Calculations on the initial uptake of MoO2Cl2 after the inhibitor (dimethylamino)trimethylsilane (100 Pa; a layer with a one-molecule gap in each cell wherever it stays) on bare Mo(110) versus β-Si3N4(0001) with 6.0 OH and 6.0 NH per nm² (precursor at 10 Pa) with transition-state theory on r2SCAN+rVV10 (no better than guessing on published processes) (remark: this method missed its lab check on sticking probabilities; first steps on ideal surfaces, not a film's selectivity; the slab has a lower form; this approach missed its lab check on selectivity; uptake on Mo(110) may be too high; uptake on hydroxylated Si3N4 may be too high) yield a log₁₀ of the uptake selectivity ratio, Mo(110) over hydroxylated Si3N4, at 250 °C of 3.4, a log₁₀ of the uptake selectivity ratio, Mo(110) over hydroxylated Si3N4, at 400 °C of 3.6 and a log₁₀ of the uptake selectivity ratio, Mo(110) over hydroxylated Si3N4, at 550 °C of 3.6.